* Y₄Au₃Zn (No. 123): r²SCAN density of states within about 0.4 eV of the Fermi level 0.593 states/eV per atom
* Ni9SiSb2 (P4/mmm), neutral Sb vacancy, 48-atom cell: SG4 density of states within about 0.4 eV of the Fermi level 0.742 states/eV per atom
* Sc₂Co₃Si (No. 194): HISS density of states within about 0.4 eV of the Fermi level 0.455 states/eV per atom
* B1 hafnium carbide: vdW-DF3-opt1 density of states within about 0.4 eV of the Fermi level 0.141 states/eV per atom
* Ta₃Pd₇Au₂ (No. 139): PBEsol density of states within about 0.4 eV of the Fermi level 0.472 states/eV per atom
* CaNi₃CuB (No. 191), Co dopant on a Cu site, site fraction 1/6: HSE06 density of states within about 0.4 eV of the Fermi level 0.262 states/eV per atom, spin polarisation near the Fermi level -4.14 %, net spin moment of the cell 2.747 μB, largest spin moment on one atom 2.484 μB
* Cu3Au-type TiPt₃, Co dopant on a Pt site, site fraction 1/24: PBEsol density of states within about 0.4 eV of the Fermi level 0.627 states/eV per atom
* Hf₃N (No. 182), Zr dopant on a Hf site, site fraction 1/18: HSE06 density of states within about 0.4 eV of the Fermi level 0.282 states/eV per atom
* NbRu₃Co₂Al₄ (No. 99), neutral missing Ru atom (next to 8 Al, 1 Co and 5 Ru), supercell size: 40 atoms: PBEsol density of states within about 0.4 eV of the Fermi level 0.607 states/eV per atom
* TiIr₆Rh (No. 225): r2SCAN+rVV10 density of states within about 0.4 eV of the Fermi level 0.789 states/eV per atom
* Ru8BeSn15 (Imm2): PBEsol density of states within about 0.4 eV of the Fermi level 0.657 states/eV per atom
* VWCr₂ (No. 123): LDA density of states within about 0.4 eV of the Fermi level 0.631 states/eV per atom
* TiNbPdZn (No. 99), neutral missing Zn atom, supercell size: 32 atoms: PBEsol density of states within about 0.4 eV of the Fermi level 0.833 states/eV per atom
* ordered Ba₀.₅Ca₀.₅Au₅ (No. 47), neutral O in an interstitial position, supercell size: 24 atoms: PBEsol density of states within about 0.4 eV of the Fermi level 0.293 states/eV per atom
* Sr₂Ca₄La (No. 156), neutral missing Ca atom (next to 6 Ca and 6 Sr), supercell size: 28 atoms: MGGAC density of states within about 0.4 eV of the Fermi level 1.208 states/eV per atom
* FePt₂Ni (No. 123), Ta dopant on a Pt site, site fraction 1/16: vdW-DF2 density of states within about 0.4 eV of the Fermi level 1.023 states/eV per atom, spin polarisation near the Fermi level -44.70 %, net spin moment of the cell 31.41 μB, largest spin moment on one atom 2.895 μB